Calculated properties

## Sr2AuP (#225)
PET-OMAD-S (machine-learned potential) results
longitudinal speed of sound in a polycrystal: 3.655 km/s
transverse speed of sound in a polycrystal: 2.101 km/s
elastic Debye temperature: 236.6 K

## K4SnGeSe2Te2 (#6)
GGA-PBEsol results
longitudinal speed of sound in a polycrystal: 2.707 km/s
transverse speed of sound in a polycrystal: 1.444 km/s
elastic Debye temperature: 144.7 K

## Mg6S3OSe2 (#1)
GGA-PBEsol results
longitudinal speed of sound in a polycrystal: 5.594 km/s
transverse speed of sound in a polycrystal: 2.626 km/s
elastic Debye temperature: 317.4 K

## GaAlB2As4 (#8)
GGA-PBEsol results
longitudinal speed of sound in a polycrystal: 6.130 km/s
transverse speed of sound in a polycrystal: 3.667 km/s
elastic Debye temperature: 463.2 K

## KSrMg4 (#216)
MACE-MPA-0 (machine-learned potential) results
longitudinal speed of sound in a polycrystal: 4.395 km/s
transverse speed of sound in a polycrystal: 2.520 km/s
elastic Debye temperature: 261.5 K

## VMo2P3 (R32)
GGA-PBEsol results
longitudinal speed of sound in a polycrystal: 7.707 km/s
transverse speed of sound in a polycrystal: 4.473 km/s
elastic Debye temperature: 616.6 K

## RuPdSi2 (#225)
MACE-MPA-0 (machine-learned potential) results
longitudinal speed of sound in a polycrystal: 5.470 km/s
transverse speed of sound in a polycrystal: 1.502 km/s
elastic Debye temperature: 215.4 K

## In6P5As (#25)
GGA-PBEsol results
longitudinal speed of sound in a polycrystal: 4.655 km/s
transverse speed of sound in a polycrystal: 2.523 km/s
elastic Debye temperature: 283.5 K

## Ag3VSe4 (#215)
PET-OMat-S (machine-learned potential) results
longitudinal speed of sound in a polycrystal: 2.507 km/s
transverse speed of sound in a polycrystal: 1.300 km/s
elastic Debye temperature: 139.3 K

## MgGePN (I212121)
r²SCAN results
longitudinal speed of sound in a polycrystal: 6.640 km/s
transverse speed of sound in a polycrystal: 3.693 km/s
elastic Debye temperature: 484.9 K

## CaAgGa2Si (#44)
GGA-PBEsol results
longitudinal speed of sound in a polycrystal: 4.694 km/s
transverse speed of sound in a polycrystal: 2.584 km/s
elastic Debye temperature: 322.0 K

## Pd3Cu2Ag (#164)
GGA-PBEsol results
longitudinal speed of sound in a polycrystal: 4.537 km/s
transverse speed of sound in a polycrystal: 1.933 km/s
elastic Debye temperature: 270.4 K

## defect zinc-blende Si3P4
PET-OMAD-S (machine-learned potential) results
longitudinal speed of sound in a polycrystal: 7.220 km/s
transverse speed of sound in a polycrystal: 4.387 km/s
elastic Debye temperature: 548.9 K

## BeCuP (F-43m)
MACE-MPA-0+D3(BJ) (machine-learned potential) results
longitudinal speed of sound in a polycrystal: 5.947 km/s
transverse speed of sound in a polycrystal: 2.273 km/s
elastic Debye temperature: 333.4 K

## Ti3GaN4 (Pm-3m)
GGA-PBEsol results
longitudinal speed of sound in a polycrystal: 8.751 km/s
transverse speed of sound in a polycrystal: 4.852 km/s
elastic Debye temperature: 761.1 K

## Sn3PbGe8 (#8)
r²SCAN results
longitudinal speed of sound in a polycrystal: 4.174 km/s
transverse speed of sound in a polycrystal: 2.447 km/s
elastic Debye temperature: 268.9 K

## Zr5ScC3 (#8)
GGA-PBEsol results
longitudinal speed of sound in a polycrystal: 6.086 km/s
transverse speed of sound in a polycrystal: 3.521 km/s
elastic Debye temperature: 454.0 K

## SrKTlO2 (#12)
r²SCAN+D3(BJ) results
longitudinal speed of sound in a polycrystal: 3.476 km/s
transverse speed of sound in a polycrystal: 1.985 km/s
elastic Debye temperature: 239.8 K

## Mg3Cu6Al2Ga (#12)
r²SCAN results
longitudinal speed of sound in a polycrystal: 5.390 km/s
transverse speed of sound in a polycrystal: 2.933 km/s
elastic Debye temperature: 405.8 K

## Ag3NbS2TeSe (#8)
GGA-PBEsol results
longitudinal speed of sound in a polycrystal: 2.987 km/s
transverse speed of sound in a polycrystal: 1.636 km/s
elastic Debye temperature: 179.8 K

## CuGaTeS (#9)
GGA-PBEsol results
longitudinal speed of sound in a polycrystal: 4.503 km/s
transverse speed of sound in a polycrystal: 2.396 km/s
elastic Debye temperature: 283.8 K

## YSc3Ag4 (#229)
GGA-PBEsol results
longitudinal speed of sound in a polycrystal: 4.393 km/s
transverse speed of sound in a polycrystal: 2.192 km/s
elastic Debye temperature: 268.5 K

## Y4GaSi3 (#8)
GGA-PBEsol results
remark: doubtful: it relaxed to a cell whose proportions differ from the given one's by over 8%
longitudinal speed of sound in a polycrystal: 6.015 km/s
transverse speed of sound in a polycrystal: 3.650 km/s
elastic Debye temperature: 431.4 K

## VWTaRu (#216)
PET-OMAD-S (machine-learned potential) results
longitudinal speed of sound in a polycrystal: 5.138 km/s
transverse speed of sound in a polycrystal: 2.660 km/s
elastic Debye temperature: 360.8 K